DFT results

Crystal	Space group	Theory	Mean Bader basin volume (Hf) [Å³]	Mean Bader basin volume (Au) [Å³]	Mean Bader basin volume (Zn) [Å³]
Hf2AuZn16	R3m	r²SCAN	16.6	21.4	14.1